- Am1 Cs1 Se2 (R-3m): r2SCAN+rVV10 average QTAIM charge of Cs 0.77 e, average QTAIM charge of Am 1.66 e, average QTAIM charge of Se -1.21 e